{"compound": "two-atom system of uncharged Rb and La in free space", "system": "lowest electronic state found, interaction energy divided by the bare nuclear Coulomb repulsion", "method": "scalar-relativistic r2SCAN", "remark": "not checked against measurements; r2SCAN's free La atom has a configuration that isn't the lowest in CCSD(T)", "screening function at an interatomic distance of 1.8 Å": 0.000975, "screening function at an interatomic distance of 2 Å": 0.000560, "screening function at an interatomic distance of 2.2 Å": 0.000304, "screening function at an interatomic distance of 2.4 Å": 0.000154, "screening function at an interatomic distance of 2.6 Å": 6.94e-05, "screening function at an interatomic distance of 2.8 Å": 1.91e-05}